the elementary step CCCHCHCHCHCHO* + O* → CCCHCHCHCHCO* + OH* on Cu(111) was studied in rev-vdW-DF2 (remark: not checked against measurements), where its energy of reaction with all species adsorbed separately equals 0.03 eV.
[Ru(OH)(H2O)5]²⁺(aq) (octahedral, doublet) was studied in ωB97M-V/SMD//B3LYP-D4 with 12 explicit outer waters, where its mean IAO-derived total charge carried by the outer-shell waters equals 0.67 e.
Within r²SCAN-D4//rev-vdW-DF2, the sublimation 1/2 Zr2(NMe2)8(s) → ZrC8H24N4(g) (molecular crystal, space group C2/c, 2 formula units per primitive cell, hypothetical packing copied from the Hf analogue) (remark: the same calculation in rev-vdW-DF2 missed its lab check on differences between like compounds) is found to have a magnitude of the static lattice energy (vibrations neglected) of 100.1 kJ mol⁻¹ and a Δ_subH at 298 K of 93.9 kJ mol⁻¹.
Within scalar-relativistic MP2, a pair of neutral Ni and Kr atoms in vacuum (lowest electronic state found, relative to the separate atoms) (remark: not checked against measurements) is found to have an E_int at R = 2.2 Å of 0.351 eV and an E_int at R = 2.4 Å of 0.115 eV.
The reaction P-O + NH3 → P-NH2 + H-O of one molecule with one P-O bond in borophosphosilicate glass (BPSG) with 3 B and 2 P atoms per 14 Si atoms (Si28B6P4O75 cell) (at one 1.58 Å bond picked for a low transition state and for a low product, with the attacked P bonded to 4 O, and the leaving O to 1 P and 1 Si at an angle of 122° to the bond) was studied in rev-vdW-DF2 on r²SCAN+rVV10 geometries (remark: barely checked against measurements; the glass is a bond-switching model; other bonds change too; probably about 0.2 eV too low, to judge by coupled cluster on molecules; includes the molecule's move from another atom, where it may react more easily), where its ΔE‡ relative to the molecule's lowest minimum beside the bond equals 1.72 eV.
gaseous InMe(OEt)⁺ (singlet, cation of: ethoxo(methyl)indium) was studied in ωB97X-D3(BJ), where its distance between the central In atom and a coordinating C atom equals 2.073 Å, its interatomic distance d(In-O) equals 1.896 Å and its angle subtended at In by C and O equals 173 °.
Within r²SCAN+rVV10, w-Al0.75Sc0.25N:Y with Y at 16.7% of cation sites ((0001) film at +3% biaxial strain, one quasi-random Al28Sc12Y8N48 cell, single domain) (remark: not checked against measurements) is found to have a second-order elastic constant C11 of 243 GPa, a second-order elastic constant C12 of 128 GPa, a second-order elastic constant C13 of 122 GPa, a second-order elastic constant C33 of 153 GPa and a second-order elastic constant C44 of 111 GPa.
Within PBE0-D3(BJ), gaseous Nb(O)Et3 is found to have a total dipole moment of 3.13 D, a highest occupied molecular orbital (HOMO) energy of -7.36 eV, a computed HOMO-LUMO separation of 5.95 eV, a ZPE of 508.3 kJ mol⁻¹, a molar entropy under standard conditions of pressure, 298 K of 493 J/(mol K) and a strongest IR band position (harmonic) of 1023 cm⁻¹.
The reaction MoO2Cl2 → MoO2Cl* + Cl* at a full inhibitor layer of bis(dimethylamino)dimethylsilane (bound by SiMe2(NMe2)2 → SiC4H12N* + C2H6N*; 1.3 per nm²) on bare W(110) slab (1.48 nm² cell, gas at 10 Pa) was studied in transition-state theory on optB88-vdW//r²SCAN+rVV10 (remark: not checked against measurements; an upper limit; other bonds change too; with estimated vibrations), where its log10 of the net turnover frequency in s⁻¹ at 250 °C, neglecting competing reactions equals 4.2, its log10 of the net turnover frequency in s⁻¹ at 400 °C, neglecting competing reactions equals 4.2 and its log10 of the net turnover frequency in s⁻¹ at 550 °C, neglecting competing reactions equals 4.1.
gas-phase elimination of an atomic sulfur anion from SiS2⁻ to leave SiS was studied in ωB97M-V//ωB97X-D3(BJ) (remark: not checked against measurements), where its energy change on dissociation at 0 K equals 3.02 eV.
Within a collision-limit estimate on ωB97M-V//PBE0-D3(BJ), the gas-phase reaction MoH5 → MoH4 + H (remark: not checked against measurements) is found to have a log10 of the upper limit to the high-pressure-limit rate constant (s⁻¹) at 200 °C of -7.3, a log10 of the upper limit to the high-pressure-limit rate constant (s⁻¹) at 300 °C of -3.3 and a log10 of the upper limit to the high-pressure-limit rate constant (s⁻¹) at 400 °C of -0.5.
sphalerite-structure Al0.83Sc0.17N:Gd (4.17 at.% of cations) (stress-free, one quasi-random Al38Sc8Gd2N48 cell) was studied in HSE06 on r²SCAN+rVV10 geometries (remark: not checked against measurements; 4f levels left out), where its VBO vs. wurtzite phase, anion-site alignment equals 0.01 eV and its conduction-band offset relative to the wurtzite phase, aligned at the anions equals -0.93 eV.
The reaction SiH3* → SiH* + H2(g) (elimination from an adsorbed fragment; the group's H leaves with one of its own H atoms) at the two atoms of one dimer (Si-SiH3 and Si-H) on otherwise H-covered Si(001) with a (2×1) reconstruction (2.36 nm² cell) was studied in RPBE//r²SCAN+rVV10 (remark: not checked against measurements), where its reaction energy ΔE_r to the isolated products equals 1.84 eV, its surface reaction energy excluding product desorption equals 1.87 eV and its energy required to desorb the gaseous product equals -0.03 eV.
The reaction [C4H7O]* + Ru(PhEt)(Et-chd) → [C4H7O]Ru(PhEt)* + Et-chd (Ru(PhEt)(Et-chd) = (1-ethyl-1,4-cyclohexadiene)(ethylbenzene)ruthenium) at a full inhibitor layer of butanal (bound by butanal → C4H7O* + ½ H2; 3.8 per nm²) on bare Ru(0001) slab (1.57 nm² cell) was studied in r²SCAN+rVV10 (remark: not checked against measurements; from a constrained structure, not a true saddle), where its ΔE_TS (vs. separated reactants) equals 1.32 eV and its activation barrier relative to the adsorbed state equals 2.23 eV.
An ordered monolayer of the phosphonic acid C7H9O3P (R-PO(OH)2 → RPO3H* + H*, R = benzyl, H* on a surface anion) on bare wurtzite ZnO(10-10) was studied in rev-vdW-DF2 (remark: this kind of calculation missed its lab check; at one density or more, protons moved, so the layer isn't quite the equation's product), where its surface coverage that minimizes the energy per molecule (out of 2.39, 2.98 and 3.98) equals 2.39 molecules/nm².
Within LAK on r²SCAN geometries, a Ga atom (bonded to 4 O at 1.84 to 1.88 Å) in amorphous oxide with a metal composition of In:Ga:Zn = 2:2:1 (defect-free, quenched sample 6) (remark: such values missed their lab check; a learned potential made the glass) is found to have a gallium-71 quadrupolar coupling C_Q of 15.4 MHz.